Simulation summary

## ordered Sc0.4Ga0.2Al0.4N (R3m), with the lattice vectors of Sc2InAl2N5
PBEsol results
static relative permittivity: 60.3

## GeO2 (C2)
r2SCAN results
static relative permittivity: 4.9
experiment: GeO2 (phase not stated): static permittivity 7.44 (in the basal plane, 298 K, infrared)

## CsRb2Br3 (P-3m1)
N12 results
static relative permittivity: 5.8

## theta-Al2O3, under uniaxial strain of -1% in the [010] direction
PBEsol results
static relative permittivity: 8.8
experiment: unstrained Al2O3 (phase not stated): static permittivity 9.4 (ceramic, 293 K)

## cubic perovskite CsMgCl3
BLYP results
static relative permittivity: 14.5

## AcSeCl (F-43m)
PBEsol results
static relative permittivity: 12.6

## Cs4Au2BiSb (Amm2)
r2SCAN results
static relative permittivity: 11.7

## Au3TaSSe3 (R3m)
PBEsol results
remark: doubtful
static relative permittivity: 8.9

## Rb2PdF2IBr (Pm)
r²SCAN+D3(BJ) results
remark: doubtful
static relative permittivity: 6.7

## AgCNS (C2/c), +4.5% shear strain between [010] and [100]
r2SCAN results
remark: doubtful: it relaxed to a cell whose proportions differ from the given one's by over 8%
static relative permittivity: 10.7

## rocksaline MgMoN2, [0001], [11-20] shear strain component = +2.25%
r2SCAN results
static relative permittivity: 15.3

## Mg3Te2S (Cc), under biaxial strain of +1.5% in the (001) plane
r2SCAN results
static relative permittivity: 7.4

## NaLuTe2 (R-3m)
r2SCAN results
static relative permittivity: 13.7

## CdS (R3m)
SG4 results
remark: doubtful
static relative permittivity: 9.6
experiment: CdS (P63mc): static permittivity 8.9 (300 K)

## ordered BeSe0.75S0.25 (Amm2)
r2SCAN results
static relative permittivity: 7.3

## ordered Mg0.5Zn0.5TlF3 (Fm-3m)
PBEsol results
static relative permittivity: 18.4

## MgCu2SiS4 (I-42m), +2.25% (001) biaxial strain, out-of-plane dimension fixed
PBEsol results
static relative permittivity: 9.5

## BaLuAgSe3 (Cmcm)
PBEsol results
static relative permittivity: 17.6

## La2O3 (Pbcn)
r2SCAN results
static relative permittivity: 26.0
experiment: La2O3 (P-3m1): static permittivity 30 (approximate)

## AlAsO4 (F-43m)
PBEsol+U results
static relative permittivity: 4.2

## BeZn3SeS3 (Pmm2)
r2SCAN results
static relative permittivity: 8.5

## InSbO4 (C2/m)
r2SCAN results
static relative permittivity: 12.7

## LaY2Cu3O6 (C2/m)
PBEsol results
static relative permittivity: 11.9

## Li2SrBr4 (C2/m)
r²SCAN+D3(BJ)-ATM results
static relative permittivity: 5.7